DFT results

hybrid DFT (HSE06) gives substitutional O at the N site in an amorphous HfO2 stack between TiN(001) electrodes with 5.2 extra O/nm² (in the electrode, 4.3 Å from interface 1, coordinated by 6 Ti, 8.6×10¹³ cm⁻²) (remark: one site in one model; not checked against measurements) a formation energy at the metal gate Fermi level, chemical potentials from O2 and N2 molecules of -1.49 eV.